First-principles data

wurtzite gallium(III) nitride, point defect Ni$_{\mathrm{Ga}}$, q = -1, spin state 2S = 2
functional: r²SCAN
distance of the nickel atom from its nominal lattice position: 0.06 Å

zinc telluride (space group F$\bar{4}$3m), point defect F$_{\mathrm{Te}}$, defect charge +1, F in a relaxed off-site position, scattering by free carriers excluded, 1e20 defects per cm³
functional: PBEsol (partly with r²SCAN force constants) + T-matrix and Boltzmann transport
remark: the same calculation in r2SCAN missed its lab check on dopants that give free carriers
lattice thermal conductivity κ$_{L}$ at 300 K in the mass-only approximation for defect scattering: 17.3 W/mK

[Co(C$_{2}$H$_{4}$NO$_{2}$)(OH)(H$_{2}$O)$_{3}$]+ in aqueous media, octahedral, singlet, ligand bound by 1 amine N and 1 carboxyl O; ligand, in any protonation state: glycinate
functional: B3LYP-D4/C-PCM with no outer waters
Co–O(carboxyl) distance: 1.876 Å
Co–N_amine bond distance: 1.916 Å
bond length R(Co–OH): 1.844 Å
min. Co–water bond length: 1.965 Å
longest Co–OH2 bond length: 1.995 Å

AlN(10$\bar{1}$0) with 1 ML OH atop surface Al and 1 ML H atop surface N (one per site), band of the N-H stretch of hydrogen-bonded NH bonded to three Al (one mode per cell) at the reacting site after the step O-H* + HfCl4 → O-HfCl3* + HCl, 0.9 nm² surface cell
functional: r²SCAN+rVV10
remark: the product may have lower forms
wave number (harmonic): 3279 cm⁻¹
harmonic wavenumber ν̃ of the deuterated analogue (D instead of H): 2394 cm⁻¹

monoclinic zirconium dioxide (space group P2$_{1}$/c), N$_{\mathrm{O}}$–Hf$_{\mathrm{Zr}}$ pair, charge +2, spin 1/2, on the O site with 3 Zr at a mean 2.09 Å, about C1 symmetry, nucleus: Zr with 7 O at 2.07 to 2.31 Å, 3.15 Å from the atom with the most spin
functional: HSE
remark: the isotropic part is numerically unsure by about 3 MHz; the isotropic part lacks core polarization
isotropic component of the ⁹¹Zr hyperfine tensor: -12.4 MHz

the reaction Cu(cyclo[CCHCHCHCH])* → Cu* + cyclo[CCHCHCHCH]* on Al/Cu-terminated η2-CuAl(001) (axes b < c < a)
functional: harmonic transition-state theory on r²SCAN+rVV10//rev-vdW-DF2
remark: the same calculation in rev-vdW-DF2 missed its lab check on barriers
log10 of the rate constant of the forward reaction in s⁻¹ at 200 °C: 3.7
log10 of the rate constant of the forward reaction in s⁻¹ at 300 °C: 5.2
log10 of the rate constant of the forward reaction in s⁻¹ at 400 °C: 6.3
log10 of the reverse rate coefficient in s⁻¹ per surface site at 300 °C, for unit coverages of the reacting species: 8.9

the gas-phase ligand exchange Ni(CH2CHCH2)2 + Ga(CH3)3 → Ni(CH2CHCH2)(CH3) + Ga(CH2CHCH2)(CH3)2
functional: CCSD(T)//ωB97X-D3(BJ)
remark: not checked against measurements; a large T1 diagnostic
ΔH of reaction at 298 K: 156.9 kJ mol⁻¹

amorphous Ga-Zn-O with Ga:Zn = 5:1, O atom (bonded to 3 Ga; 2.70 Å from the defect) at an O vacancy holding one H (charge +1; as H on metal; the missing O was bonded to 2 Ga and 1 Zn; nearest metals Ga at 2.0 Å, Ga at 2.0 Å, Zn at 2.6 Å, Ga at 3.1 Å and Ga at 3.3 Å)
functional: HSE06 on r²SCAN geometries
remark: such values missed their lab check; a learned potential made the glass
nuclear quadrupole coupling constant C_Q of ¹⁷O: 5.00 MHz